Q: What does DFT-LDA give for NiCu2Au [P2/m]?
A: The average distance from Cu to its 12 nearest neighbors is 2.594 Å and the average distance from Au to its 12 nearest neighbors is 2.588 Å.

Task: estimate the DFT (PBE) result for Mn3Cu2AuSn2 [Pm].
Answer: average distance from Cu to its 12 nearest neighbors 2.812 Å and average distance from Au to its 12 nearest neighbors 2.833 Å